With PBEsol on r2SCAN+rVV10 geometries, we obtain for the TiN/Al₀.₆₇Sc₀.₃₃N/TiN stack in short circuit ((0001)-oriented wurtzite film, Ti-terminated (111) electrodes) (8 cation planes thick, ordered alloy with zigzag chains of the rarer cation, rock-salt TiN strained to fit the film, abrupt single-domain model, with 1 N added for each outermost cation at its top interface, polarized toward the top interface) (remark: not checked against measurements; the electrode is strained by up to 5.6%; includes any change in the interface's reconstruction) a ΔE(stoichiometric → N-rich interface), with N taken from N₂ at 0 K, uncorrected of -2.45 eV per N added.

With RPBE on r2SCAN+rVV10 geometries, we obtain for the Mo/o-Hf₀.₅Zr₀.₅O₂/Mo stack in short circuit ((001)-oriented Pca2_1 film, (110)-oriented metal) (8 cation layers thick, ordered alloy, bcc Mo strained to match the film, abrupt interfaces, single domain, polarization relative to cubic fluorite, 1/2 extra N per outermost cation at the top interface, P pointing away from that interface) (remark: not checked against measurements; includes any change in the interface's reconstruction) a ΔE(stoichiometric → N-rich interface), with N taken from N₂ at 0 K, uncorrected of -1.29 eV per N added.

Calculations on a parallel-plate capacitor of wurtzite-type Al₀.₆₇Sc₀.₃₃N(0001) with both Pt(111) plates grounded (8 cation planes thick, ordered alloy with zigzag chains of the rarer cation, fcc Pt strained to fit the film, abrupt single-domain model, with 1/3 N added for each outermost cation at its top interface, polarized away from the top interface) with spin-polarized r2SCAN+rVV10 on geometries relaxed without spin (remark: not checked against measurements; includes any change in the interface's reconstruction) yield a ΔE(stoichiometric → N-rich interface), with N taken from N₂ at 0 K, uncorrected of 0.77 eV per N added.

With RPBE on r2SCAN+rVV10 geometries, we obtain for a parallel-plate capacitor of wurtzite-type Al₀.₆₇Sc₀.₃₃N(0001) with both Mo(110) plates grounded (8 cation planes thick, ordered alloy with zigzag chains of the rarer cation, bcc Mo strained to fit the film, abrupt single-domain model, with 2/3 N added for each outermost cation at its top interface, polarized away from the top interface) (remark: not checked against measurements; an electrode reconstructed; includes any change in the interface's reconstruction) a ΔE(stoichiometric → N-rich interface), with N taken from N₂ at 0 K, uncorrected of -0.11 eV per N added.